DFT results

[B3LYP-D3(BJ) energies with OrbMol vibrations in transition-state theory] (Me2N)2GeMe2 precursor at a temperature of 150 °C: log10 of the selectivity for oxide = 12.7